r2SCAN+U predicts that Li5Co3O8 in P1 has a splitting between the top valence band and the next same-spin band of 0.03 eV. r2SCAN predicts that Co$_8$NbZr$_3$ in R3m, #160 has a minimum Co–Co interatomic distance of 2.43 angstrom, a d$_{NN}$(Nb–Co) of 2.79 angstrom and a d$_{NN}$(Zr–Co) of 2.79 angstrom.